Computed values

crystal, symmetry, case, functional, strain normal to the (0001) plane [%]
GaAl3As4, R3m, -2% biaxial strain in the (0001) plane, DFT-PBEsol, 1.083
AlB2-type CrB₂, -, under biaxial strain of +2% in the (0001) plane, DFT-PBEsol, -3.288
In₃Al₃P₂As₄, "P3m1, no. 156", under biaxial strain of -0.75% in the (0001) plane, DFT-HSE06, 0.397
Pb₂CaB₆O₁₂, "R3̄, no. 148", under biaxial strain of -1.5% in the (0001) plane, r2SCAN+rVV10, 1.108
V₂CSb, "P6₃/mmc, no. 194", under biaxial strain of +3% in the (0001) plane, DFT-r2SCAN, -2.341
Al3B3N3SbP2, P31m, +1.5% biaxial strain in the (0001) plane, DFT-HSE06, -0.400
B2PAs, P3m1, -2.4% biaxial strain in the (0001) plane, DFT-PBEsol, 0.372
Sb₄TeSe₃Cl₄, "P3m1, no. 156", under biaxial strain of -1.6% in the (0001) plane, HSE06+D3, 1.295
W2SnS6, P3m1, -3% biaxial strain in the (0001) plane, r2SCAN+D3(BJ), 1.294
C14 YOs₂, "P6₃/mmc, no. 194", under biaxial strain of +2.4% in the (0001) plane, DFT-r2SCAN, -3.316
ZrTaSTe3, P3m1, +3% biaxial strain in the (0001) plane, r2SCAN+D3(BJ), -1.776
Nb₆CuAsP, "P6̄, no. 174", under biaxial strain of -1.2% in the (0001) plane, DFT-r2SCAN, 1.334
InAl₅P₃Sb₃, "P3m1, no. 156", under biaxial strain of -1.6% in the (0001) plane, DFT-r2SCAN, 0.817
Be₃Zn₃S₄Te₂, "P3m1, no. 156", under biaxial strain of -1.5% in the (0001) plane, DFT-HSE06, 0.711
Cd3Zn3Se5Te, P3m1, +0.8% biaxial strain in the (0001) plane, DFT-HSE06, -0.561
Ba₃Y₄O₉, "R3, no. 146", under biaxial strain of +1.2% in the (0001) plane, DFT-PBEsol, -0.688